Computed values

HSE06 on r2SCAN geometries gives an H atom (neighbours In at 2.23 Å (which has 5 O); nearest O at 1.76 and 2.51 Å; H at 2.27 Å) at an O vacancy holding two H (charge +1; as two H on metals; the missing O was bonded to 2 In, 1 Ga and 1 Zn; nearest metals Ga at 1.7 Å, Zn at 2.0 Å, In at 2.6 Å, In at 2.9 Å and Ga at 3.1 Å) in low-density non-crystalline InGaZnO4 (mass density 5.53 g/cm³) (remark: a learned potential made the glass; the structure isn't a minimum in HSE06; this form is never the stable one in HSE06) a net s spin on the atom (in its PAW sphere) of 0.231 electrons.
LAK on r2SCAN geometries predicts that an H atom (neighbours Zn at 1.68 Å (which has 3 O), In at 1.88 Å (5 O); nearest O at 2.73 and 2.77 Å) at an O vacancy holding one H (charge 0; as H on metal; the missing O was bonded to 3 In and 1 Zn; nearest metals Zn at 1.9 Å, In at 2.2 Å, In at 2.8 Å, In at 3.4 Å and Zn at 3.8 Å) in amorphous In-Ga-Zn-O (In:Ga:Zn = 1:1:2) (remark: a learned potential made the glass; this form is never the stable one in HSE06) has a net s spin on the atom (in its PAW sphere) of 0.003 electrons.